DFT results

Calculations on CsNaF2 (R-3m) with PBE+D3(BJ) yield a V/N of 19.3 Å³ per atom.

Calculations on Zn4SSe2Te (Pmm2) (+1% uniaxial strain along [100]) with MACE-MPA-0 (machine-learned potential) yield a V/N of 24.4 Å³ per atom.

Calculations on Ba2ZrOsO6 (Fm-3m, cubic) (under 1.5 GPa) with DFT (PBEsol) yield a near-Fermi-level density of states (DOS, window half-width ≈ 0.2 eV) of 0.277 states/eV per atom and a highest spin magnetic moment among all atomic sites of 1.380 μB.

Calculations on Mo3WSe8 (Imm2) with r2SCAN+rVV10 yield a V/N of 20.8 Å³ per atom.